Calculated properties

1. Mo2 S8 Ti1 W1 [P3m1], neutral missing sulfur atom (site 2 of 8), cell size N_atoms = 36: r2SCAN+D3(BJ) density of states within about 0.4 eV of the Fermi level 0.181 states/eV per atom
2. Ga1 Ge3 Ti2 [Amm2]: LDA density of states within about 0.2 eV of the Fermi level 0.334 states/eV per atom
3. Bi4Sb2SeTe8 [Cm], sheet, 2 layers: sX-LDA (remark: doubtful) electron affinity 4.83 eV
4. F4 H4 O2 Rb1 V1 [C2/c], neutral missing fluorine atom (site 1 of 2), cell size N_atoms = 24: MS-PBEl net spin moment of the cell 5 μB, largest spin moment on one atom 2.558 μB